LaAgO2 in R-3m
functional: MS2
remark: doubtful
orientationally averaged effective hole mass (harmonic average): 2.136 m_0

wurtzite SiC, +0.75% shear, axes [1-100] and [0001]
functional: SCAN
orientationally averaged effective hole mass (harmonic average): 0.688 m_0
strain energy: 0.332 meV atom⁻¹
shear stress: 1.242 GPa
lab value: unstrained SiC (α, hexagonal, P63mc): hole mass = 1 m_e

In5Ga2Sb7 in R3m
functional: MACE-MPA-0 (machine-learned potential)
modulus of rigidity (Hill average): 19.02 GPa
Young's modulus E in the Hill approximation: 49.70 GPa
elastic stiffness constant C11: 73.65 GPa
elastic stiffness constant C12: 29.41 GPa
elastic stiffness constant C13: 24.24 GPa
elastic stiffness constant C33: 81.30 GPa

Pt7Cu3 in C2
functional: revPBE
remark: doubtful: it includes the strain energy of another functional's geometry
formation energy: -0.06 eV/atom

AlAs
functional: DFT-LDA
calculated bandgap energy: 1.32 eV
lab value: band gap = 2.16 eV (approximate)

CrTeO4F in C2/c
functional: PBE+U
magnetic moment: 0.00 μB per atom

CrFeCl4 in Cm
functional: vdW-DF2
cell volume per atom: 23.5 Å³/atom

CaGaGeH in P3m1
functional: HSE06@PBE
calculated bandgap energy: 0.96 eV

InAlB2N4 in R3m
functional: DFT (PBE)
electron effective mass m*: 0.37 m_0

FeNiP in Pm, +1% (010) biaxial strain
functional: DFT (PBEsol)
magnetic moment: 0.38 μB per atom

TiVO4 in P21/c, +0.5% (001) biaxial strain
functional: MACE-MPA-0 (machine-learned potential)
cell volume per atom: 10.6 Å³/atom

InGa2P2As in P3m1, at 2 GPa
functional: GFN1-xTB (tight binding)
cell volume per atom: 23.1 Å³/atom

RuSi in F-43m
functional: DFT (PBE)
cell volume per atom: 18.8 Å³/atom

SiWO5 in Pmma
functional: CHGNet 0.3.0 (machine-learned potential)
lowest q = 0 optical phonon frequency ν_opt (minus sign if imaginary): -129.6 cm-1

GaAl2Sb3 in P3m1
functional: HSE06@PBE
calculated direct band gap: 0.943 eV

Co2P in Pnma, -1.2% biaxial strain in the (100) plane
functional: DFT (PBEsol)
calculated bandgap energy: 0.00 eV

Zr2NbRu3Si3 in Amm2, uniaxial ε_[010] = -3%, ε_⊥ = 0
functional: DFT (PBE)
near-Fermi-level density of states (DOS, window half-width ≈ 0.2 eV): 0.576 states/eV per atom

MgCuO2 in P-6m2
functional: DFT (PBEsol)
cell volume per atom: 10.9 Å³/atom

antiperovskite Cr3GaN in Pm-3m, -3.6% (001) biaxial strain
functional: DFT (r2SCAN)
remark: without LO-TO splitting
highest phonon wavenumber at q = 0 (without LO–TO splitting): 859 cm-1

RbInS2 in I-42d
functional: DFT (PBEsol)
electron effective mass m*: 0.31 m_0

L12 CrPt3 in Pm-3m
functional: optB88-vdW
remark: without LO-TO splitting
highest phonon wavenumber at q = 0 (without LO–TO splitting): 190 cm-1

Zr2NCl in P-6m2, +1.2% (0001) biaxial strain
functional: PET-OMat-S (machine-learned potential)
strain energy: 3.730 meV atom⁻¹
mean in-plane stress (negative in compression): 3.182 GPa

Ga2AlSbAs2 in P3m1, -1% [11-20] uniaxial strain
functional: DFT (PBEsol)
cell volume per atom: 24.9 Å³/atom

Mo4S3Se2Te3 in Pm, (001) biaxial strain, ε_∥ = +3%, ε_⊥ = 0
functional: HSE06@PBE
remark: doubtful: the step to a band edge, which was taken from another method's bands, may not hold here
calculated bandgap energy: 0.89 eV